| Crystal | Symmetry | Case | Functional | Remark | Result |
|---|---|---|---|---|---|
| MgGa₂ | - | (0001) surface slab, about 10 Å thick | rVV10 | doubtful | density of states within about 0.2 eV of the Fermi energy 0.448 states/eV per atom |
| tetragonal MgV₂Ir₃(110) surface | P4/mmm | 9.9 Å film | HSE06 | - | density of states within about 0.2 eV of the Fermi energy 0.596 states/eV per atom |
| Ag2GeTe3 | Imm2 | - | optB88-vdW | - | density of states within about 0.2 eV of the Fermi energy 0.214 states/eV per atom |
| V5Se4 | I4/m | (110) surface, 19.5 Å film | HSE06 | - | density of states within about 0.2 eV of the Fermi energy 0.429 states/eV per atom |
| monoclinic Zr₂Ti₃Ge₄(010) surface | P2₁/c | 6.9 Å film | PBEsol | - | density of states within about 0.2 eV of the Fermi energy 0.956 states/eV per atom |
| hexagonal ordered CaMg₁.₅Zn₀.₅(10-10) surface | P6₃/mmc | 15.9 Å film | LDA | - | density of states within about 0.2 eV of the Fermi energy 0.661 states/eV per atom |
| rhombohedral PtAg₂Cu₄ | R3m | - | N12 | - | density of states within about 0.2 eV of the Fermi energy 0.309 states/eV per atom |
| Au3Ag8 | C2/m | (100) surface, 8.7 Å film | HSE06 | doubtful | density of states within about 0.2 eV of the Fermi energy 0.229 states/eV per atom |
| tetragonal Ta₃Mn(110) surface | P4/mmm | 6.6 Å film | BEEF-vdW | - | density of states within about 0.2 eV of the Fermi energy 1.378 states/eV per atom |
| tetragonal HfAgGe₂(100) surface | P4/nmm | 7.7 Å film | HSE06 | - | density of states within about 0.2 eV of the Fermi energy 0.412 states/eV per atom |
| tetragonal Sc₄Ge₂O(100) surface | I4/mmm | 10.3 Å film | r2SCAN+rVV10 | - | density of states within about 0.2 eV of the Fermi energy 0.898 states/eV per atom |
| tetragonal MgPtIn | I4mm | - | mBEEF | - | density of states within about 0.2 eV of the Fermi energy 0.292 states/eV per atom; Fermi-surface average of v_F 8.903 10⁵ m/s |
| monoclinic Au₂Ag₃(001) surface | C2/m | 9.1 Å film | MS1 | - | density of states within about 0.2 eV of the Fermi energy 0.320 states/eV per atom |
| orthorhombic UBN | Cmcm | - | r²SCAN | - | density of states within about 0.2 eV of the Fermi energy 1.121 states/eV per atom |
| VTaO4 | P21/c | (001) surface, 5.0 Å film | PBEsol | - | density of states within about 0.2 eV of the Fermi energy 0.204 states/eV per atom; spin polarization near E_F 99.97 %; highest spin moment of any atom 1.392 Bohr magnetons |
| trigonal ScHf₂N₃(11-20) surface | P-3m1 | 9.5 Å film | HSE06 | - | density of states within about 0.2 eV of the Fermi energy 0.381 states/eV per atom |
| trigonal TiNb₂Ru₃(10-10) surface | P-3m1 | 11.4 Å film | HSEsol | - | density of states within about 0.2 eV of the Fermi energy 0.542 states/eV per atom |
| Co3Pt4Ni2 | C2/m | (001) surface, 15.0 Å film | r²SCAN | - | density of states within about 0.2 eV of the Fermi energy 0.811 states/eV per atom; spin polarization near E_F -63.53 %; highest spin moment of any atom 2.321 Bohr magnetons |
| NbWMo4 | Cmm2 | - | MVS | - | density of states within about 0.2 eV of the Fermi energy 0.473 states/eV per atom |
| tetragonal AuSn₅Sb₄(100) surface | I4/mmm | 8.5 Å film | PBEsol | doubtful | density of states within about 0.2 eV of the Fermi energy 0.432 states/eV per atom |
| Ag2AsS3 | Imm2 | - | r2SCAN+D3(BJ)-ATM | doubtful | density of states within about 0.2 eV of the Fermi energy 0.362 states/eV per atom |
| monoclinic Mo₄ReS₈Se₂ | Cm | 2D sheet, 2 layers | HSE03 | doubtful: the average over energy may be far from the value at the Fermi level itself, and can even change the other way | density of states within about 0.2 eV of the Fermi energy 0.367 states/eV per atom |
| GeSbTe3 | R3m | - | r2SCAN+rVV10 | - | density of states within about 0.2 eV of the Fermi energy 0.480 states/eV per atom |
| Fe2Al | I41/amd | (001) surface, 22.3 Å film | LDA | - | density of states within about 0.2 eV of the Fermi energy 0.869 states/eV per atom; spin polarization near E_F -47.15 %; highest spin moment of any atom 2.281 Bohr magnetons |